bare (111) face of copper, reaction RuO4 → RuO3* + O* at a full inhibitor layer of trichloro(propyl)silane (bound by Si(nPr)Cl3 → SiC3H7Cl2* + Cl*; 2.0 per nm²), 1.48 nm² surface unit cell, gas-phase pressure of 10 Pa; transition-state theory on r2SCAN+rVV10 (remark: not checked against measurements; from a constrained structure, not a true saddle; the inhibitors move aside, over an unknown barrier; the rate leaves out the wait in a deeper state, so may be far too fast; the top may be a constrained point on the way into the layer; with estimated vibrations); log10 of the net rate per site in s⁻¹ at 150 °C, ignoring competing reactions: 4.0; log10 of the net rate per site in s⁻¹ at 250 °C, ignoring competing reactions: 3.5; log10 of the net rate per site in s⁻¹ at 350 °C, ignoring competing reactions: 3.1
amorphous Si2N2O with 1.7 NH2, 3.4 OH and 3.4 NH per nm², reaction N-H* + SiMe3(NMe2) → N-SiMe3* + HNMe2 (SiMe3(NMe2) = (dimethylamino)trimethylsilane), 1.18 nm² cell, gas at 10 Pa; transition-state theory on HSE06-D3(BJ)//r2SCAN+rVV10 (remark: r2SCAN+rVV10 missed its lab check on sticking probabilities; its edge-sharing tetrahedra may be unusually reactive; one patch of a glass that a learned potential made; the slab has a lower form; with estimated vibrations); log10 of the net rate per site in s⁻¹ at 150 °C, ignoring competing reactions: -8.2; log10 of the net rate per site in s⁻¹ at 250 °C, ignoring competing reactions: -7.2; log10 of the net rate per site in s⁻¹ at 350 °C, ignoring competing reactions: -6.4; log10 of the net rate per site in s⁻¹ at 450 °C, ignoring competing reactions: -5.9
amorphous Si3N4 with 4.3 NH2 and 4.3 NH per nm², reaction N-H* + Hf(MeCp)2Me2 → N-Hf(MeCp)2Me* + CH4 (Hf(MeCp)2Me2 = dimethylbis(methylcyclopentadienyl)hafnium) at a full inhibitor layer of acetic acid (bound by AcOH + NH2* → C2H3O2* + NH3; 4.3 per nm²), 1.16 nm² cell, gas at 10 Pa; transition-state theory on r2SCAN+rVV10 (remark: not checked against measurements; a spectator ligand has slipped on or left its metal; its edge-sharing tetrahedra may be unusually reactive; one patch of a glass that a learned potential made; the slab has a lower form; with estimated vibrations); log10 of the net rate per site in s⁻¹ at 150 °C, ignoring competing reactions: -23.1; log10 of the net rate per site in s⁻¹ at 250 °C, ignoring competing reactions: -19.3; log10 of the net rate per site in s⁻¹ at 350 °C, ignoring competing reactions: -16.7
bare (110) face of molybdenum, reaction C6H17N2Si* + H2 → SiMe2(NMe2)2 + H* at a full inhibitor layer of bis(dimethylamino)dimethylsilane (bound by SiMe2(NMe2)2 → SiC6H17N2* + ½ H2; 2.0 per nm²), 1.54 nm² surface unit cell, gas-phase pressure of 10 Pa; transition-state theory on r2SCAN+rVV10 (remark: this method missed its lab check on layers' densities and losses; a barrierless path may exist; a higher saddle may lie on the way; the loss may only thin the layer); log10 of the net rate per site in s⁻¹ at 150 °C, ignoring competing reactions: -1.4; log10 of the net rate per site in s⁻¹ at 250 °C, ignoring competing reactions: 1.5; log10 of the net rate per site in s⁻¹ at 350 °C, ignoring competing reactions: 2.9; log10 of the net rate per site in s⁻¹ at 450 °C, ignoring competing reactions: 3.0
AlN(0001), with NH2 on three in four of the top Al atoms and NH3 on the rest, reaction N-H* + Hf(OtBu)4 → N-Hf(OtBu)3* + tBuOH (Hf(OtBu)4 = tetrakis(tert-butoxo)hafnium), 1.00 nm² cell, gas at 10 Pa; transition-state theory on r2SCAN+rVV10 (remark: this method missed its lab check on sticking probabilities; crowded by its periodic images; the polar slab has an unscreened field); log10 of the net rate per site in s⁻¹ at 150 °C, ignoring competing reactions: -7.3; log10 of the net rate per site in s⁻¹ at 250 °C, ignoring competing reactions: -7.2; log10 of the net rate per site in s⁻¹ at 350 °C, ignoring competing reactions: -7.3; log10 of the net rate per site in s⁻¹ at 450 °C, ignoring competing reactions: -7.3
bare (0001) face of ruthenium, reaction CoCp(CO)2 → C7H4CoO2* + H* (by C-H scission; CoCp(CO)2 = dicarbonyl(cyclopentadienyl)cobalt) at a full inhibitor layer of acetylacetone (enol) (bound by Hacac → C5H7O2* + ½ H2; 2.5 per nm²), 1.57 nm² surface unit cell, gas-phase pressure of 10 Pa; transition-state theory on r2SCAN+rVV10 (remark: not checked against measurements; assumes that the H is carried off; the inhibitors move aside, over an unknown barrier; with estimated vibrations); log10 of the net rate per site in s⁻¹ at 150 °C, ignoring competing reactions: -3.1; log10 of the net rate per site in s⁻¹ at 250 °C, ignoring competing reactions: -2.8; log10 of the net rate per site in s⁻¹ at 350 °C, ignoring competing reactions: -2.6
amorphous Al2O3 with 7.2 OH per nm², carrying the product of Ru(dmbd)(CO)3 → Ru(dmbd)(CO)2* + CO, reaction Ru(dmbd)(CO)2* + H2 → RuH(CO)2(dmbd·H)*, 1.11 nm² cell, gas at 10 Pa; transition-state theory on optB88-vdW//r2SCAN+rVV10 (remark: not checked against measurements; a higher saddle may lie on the way; an unconfirmed saddle; from a constrained structure, not a true saddle; one patch of a glass that a learned potential made; the product can fall back, so it assumes a further step that takes 1 s; the slab has a lower form); log10 of the net rate per site in s⁻¹ at 150 °C, ignoring competing reactions: -10.4; log10 of the net rate per site in s⁻¹ at 250 °C, ignoring competing reactions: -10.3; log10 of the net rate per site in s⁻¹ at 350 °C, ignoring competing reactions: -10.2; log10 of the net rate per site in s⁻¹ at 450 °C, ignoring competing reactions: -10.2
amorphous HfO$_2$ with 6.7 OH/nm², reaction O-H* + Ru(tmm)(CO)3 → O-Ru(CO)3(tmm·H)* (Ru(tmm)(CO)3 = tricarbonyl(trimethylenemethane)ruthenium) at a full inhibitor layer of butylphosphonic acid (bound by BuPO3H2 + OH* → PC4H10O3* + H2O; 3.3 per nm²), 1.19 nm² surface unit cell, gas-phase pressure of 10 Pa; transition-state theory on HSE06-D3(BJ)//r2SCAN+rVV10 (remark: not checked against measurements; a higher saddle may lie on the way; from a constrained structure, not a true saddle; one patch of a glass that a learned potential made; the product can fall back, so it assumes a further step that takes 1 s; with estimated vibrations); log10 of the net rate per site in s⁻¹ at 150 °C, ignoring competing reactions: -29.0; log10 of the net rate per site in s⁻¹ at 250 °C, ignoring competing reactions: -23.8; log10 of the net rate per site in s⁻¹ at 350 °C, ignoring competing reactions: -21.1